Computed values

SrAg₂MnV₂O₈ in C2/c / hybrid DFT (HSE06) / bipolar energy splitting 0.05 eV